Calculated properties

wz-ZnO with Ce and compensating vacancies on 4.17% and 4.17% of the cation lattice sites, respectively, stress-free, one quasi-random Zn44Ce2O48 cell / LDA (remark: not checked against measurements) / open-circuit longitudinal sound velocity along the c axis: 6.31 km/s
(Ca, Nb)-codoped w-GaN with Ca on 8.33% and Nb on 4.17% of cation sites, stress-free, one quasi-random Ga42Ca4Nb2N48 cell / PBEsol (remark: not checked against measurements) / open-circuit longitudinal sound velocity along the c axis: 7.28 km/s